Calculations on gaseous Ti(N(CH3)2)4 with PBE0-D3(BJ) yield a dipole moment μ of 0.01 D, a highest occupied molecular orbital (HOMO) level of -5.79 eV, a calculated energy gap between the HOMO and LUMO of 5.35 eV, a vibrational energy at 0 K of 855.4 kJ mol⁻¹ and a standard absolute entropy, 298 K of 607 J/(mol K).

Calculations on a Si atom (bonded to N of the surface) of reacted SiH4 (split into SiH2 (on N and Ta) and 2 × H (on Ta)) on bare cubic TaN(100), distorted (coverage 0.65 per nm²) with r2SCAN+rVV10 (remark: the thin slab distorts; the surface is metastable, as it has a lower form; other products may be lower) yield a r(Si_ads–N_surf) of 1.86 Å and a vertical offset Δz from the highest non-H atom of the pre-adsorption surface of 1.4 Å.

With HSE06 on r2SCAN+rVV10 geometries, we obtain for wurtzite Al0.75Sc0.25N with Zn on 6.25% of the cation sites and compensating vacancies on 2.08% of the N sites (stress-free, one quasi-random Al33Sc12Zn3N47 cell, uniform polarization reversal through the layered hexagonal structure) (remark: not checked against measurements) a ferroelectric switching barrier of 121.3 meV per formula unit.

Calculations on Li(In) in zinc-blende AsIn (charge -2, no free-carrier scattering) with PBEsol (partly with r2SCAN force constants) + T-matrix and Boltzmann transport (remark: the same calculation in r2SCAN missed its lab check on dopants that give free carriers; the defect's scattering is probably a little low; the change in the bonds probably reaches beyond the atoms calculated; the host's gap nearly or wholly closes in this functional) yield a critical defect density nc for a 10% loss of lattice thermal conductivity (LTC) at 300 K of 6.2e+18 cm⁻³ and a critical defect density nc for a 50% loss of lattice thermal conductivity (LTC) at 300 K of 9.7e+19 cm⁻³.

With r²SCAN, we obtain for Ba-doped monoclinic ZrO₂ (P21/c) with Ba on 6.25% of cation sites and charge-compensating vacancies on 3.12% of O sites (clamped to the polar phase's (001) plane at +2% biaxial strain, in its own lowest orientation, one quasi-random Zr30Ba2O62 cell) (remark: not checked against measurements) an average clamped static dielectric constant of 20.6, a clamped static ε⊥ with the long axis and the twofold axis in-plane of 22.6, an average high-frequency dielectric constant ε∞ of 4.77, a smallest principal component of the clamped static dielectric tensor of 17.8, an intermediate principal static dielectric constant (strain-clamped) of 21.3 and a largest eigenvalue of the static dielectric tensor at fixed strain of 22.8.

With PBEsol on r2SCAN+rVV10 geometries, we obtain for defective SrTiO₃ in the perovskite structure with 1 O vacancy and 2 Ti-site Al per 8 f.u. (lowest arrangement found, stress-free, space group Amm2, pseudocubic axes a ≤ b ≤ c) (remark: not checked against measurements; its symmetry isn't settled) a ⟨Z*aa⟩ of Al of 4.09 e, a mean Born effective charge Z*bb of Al of 4.09 e, a site-averaged BEC of Al along c of 2.12 e, a ⟨Z*aa⟩ of O of -2.96 e, a mean Born effective charge Z*bb of O of -2.96 e and a site-averaged BEC of O along c of -2.97 e.

Calculations on a C atom (in C2H6Al; bonded to 3 H and Al; C-Al 2.00 Å) of reacted AlMe2Cl (split into C2H6Al (on O) and Cl (on Zn)) on ZnO(0001) (wurtzite, hydroxylated, 5.6 bridging OH/nm²) (coverage 0.92 per nm²) with HSE06 ΔSCF on r2SCAN+rVV10 geometries (remark: its lab check passed, but had no case like this; the slab has an unscreened polarization field; the slab's own field lowers the top's lines by roughly 0.2 eV against the substrate's; other products may be lower) yield an EB(C 1s) (adsorbate-free surface E_vac = 0, calibrated to one experimental line) of 286.63 eV.

Calculations on an extra Ti atom in amorphous Ta50N32O18 (relaxed from the largest voids, mean over sites) with PBEsol on r2SCAN geometries (remark: the same calculation in r2SCAN missed its lab check; a learned potential made the glass; single hops understate the barrier to diffusion) yield a minimum migration energy for one hop of 1.20 eV and a formation energy of the saddle-point configuration of the lowest-barrier hop, with μ_Ti = E(bulk Ti) of -0.24 eV.

With r2SCAN+rVV10, we obtain for an unsupported (101) nanosheet comprising 8 cationic layers of orthorhombic Pca21-HfO₂ (polar axis c, with 4 H2O taken up on each face and 1 × (H⁺ taken off on the positive face and H⁺ added on the negative face) per 36 Å² cell) (remark: not checked against measurements) an expansion (+) or contraction (−) of the 1–2 cation layer spacing relative to bulk (numbering starts at the face the polarization points toward) of -7.4 %, an expansion (+) or contraction (−) of the 2–3 cation layer spacing relative to bulk (numbering starts at the face the polarization points toward) of 3.1 %, an expansion (+) or contraction (−) of the 3–4 cation layer spacing relative to bulk (numbering starts at the face the polarization points toward) of -0.3 %, an expansion (+) or contraction (−) of the 4–5 cation layer spacing relative to bulk (numbering starts at the face the polarization points toward) of -0.4 %, an expansion (+) or contraction (−) of the 5–6 cation layer spacing relative to bulk (numbering starts at the face the polarization points toward) of -0.1 % and an expansion (+) or contraction (−) of the 6–7 cation layer spacing relative to bulk (numbering starts at the face the polarization points toward) of 0.6 %.

With r2SCAN on r2SCAN+rVV10 geometries, we obtain for one triplet O2 molecule in Si₄₀C₄₄H₆₀ model of a-SiC:H at 42 at% H (at one cell's lowest site, centred 2.92 Å from the nearest atom of the undisturbed glass, closest contact O to H 2.63 Å) (remark: not checked against measurements; the glass is a bond-switching model; the search can miss sites where the gas takes an electron or reacts) an insertion energy (from the gas phase, negative when bound) of -0.11 eV.

Calculations on a free-standing (001) slab of monoclinic (P21/c) Hf₀.₅Zr₀.₅O₂ with 2 cation layers (Hf and Zr in alternate planes, bare) with r2SCAN+rVV10 (remark: not checked against measurements) yield a relative energy of the parent bulk polymorph, referenced to bulk monoclinic P21/c of 0.4 meV per cation.

With r2SCAN+rVV10, we obtain for (Mg, Nb)-codoped w-GaN with Mg on 4.17% and Nb on 2.08% of cation sites (stress-free, one quasi-random Ga45Mg2NbN48 cell, lowest unconstrained path found for polarization reversal in 48 formula units) a volume per cation at the transition state of 23.36 Å3, a saddle-point c/a ratio of 1.634 and a calculated Eg (at the transition state) of 2.20 eV.